DFT results

HSEsol predicts that a (11-20) thin film of LaCuO2 (about 8 Å thick, with aluminum in place of the outermost lanthanum) has a theoretical energy band gap of 3.50 eV.
HSE06@PBE gives a (110) thin film of ordered Mg0.5Zn0.5O (around 8 Å thick, {100} surface in the parent cubic setting, substitutional Sn on the outermost Zn sites) a theoretical smallest direct gap of 3.770 eV.